DFT results

compound & symmetry & case & method & remark & result \\
\hline
orthorhombic Cl2 K5 P1 S4 & Amm2 & - & PET-OMAD-S (machine-learned potential) & - & atomic volume 30.0 Å3/atom \\
cubic Cl6 Tl2 W1 & Fm$\bar{3}$m & - & PBEsol & - & atomic volume 25.1 Å3/atom \\
tetragonal Cr3 P1 Si1 & P$\bar{4}$2$_{1}$m & - & PBEsol & - & enthalpy of formation 0.05 eV atom⁻¹ \\
zinc-blende GaN & F-43m & +2% biaxial strain in the (001) plane & optB88-vdW & - & strain energy per atom 6.147 meV atom⁻¹; average in-plane stress (σ$_{xx}$ + σ$_{yy}$)/2 (tensile > 0) 4.204 GPa \\
CuZnO2 & P3m1 & - & PBEsol & without LO-TO splitting & highest Γ-point phonon frequency 481 cm-1 \\
monoclinic Cu1 In4 & C2/m & - & PET-OMat-S (machine-learned potential) & - & atomic volume 23.8 Å3/atom \\
InGaAlP3 & P3m1 & - & GW (G0W0 from PBE) & - & theoretical bandgap 1.89 eV \\
trigonal As2 Ga1 In1 & P3m1 & in the unit cell of InGaSb$_{2}$ & PET-OMAD-S (machine-learned potential) & - & C44 21.41 GPa \\